hexagonal Ga₂Mo₂C (P6₃/mmc), +1.6% [0001] uniaxial strain / DFT (r2SCAN) / atomic volume: 14.6 A^3/atom